First-principles data

| Compound | Symmetry | System | Functional | Remark | E − E(Immm ordering) [meV per atom] |
|---|---|---|---|---|---|
| orthorhombic ordered Si0.25Ge0.75O2 | #65 | - | DFT (PBE) | - | -2.421 |
| orthorhombic ordered Ge0.25Si0.75O2 | #65 | - | PW91 | doubtful: it includes the strain energy of another functional's geometry | -2.462 |
| orthorhombic ordered Hf0.75Ti0.25O2 | #25 | - | rev-vdW-DF2+U | doubtful: it includes the strain energy of another functional's geometry | 1.850 |
| Sn3GeO8 | Cmmm | - | MACE-MPA-0 (machine-learned potential) | - | -4.346 |
| orthorhombic ordered Sn0.75Si0.25O2 | #71 | Imm2 atomic arrangement | MACE-MPA-0 (machine-learned potential) | - | -0.001 |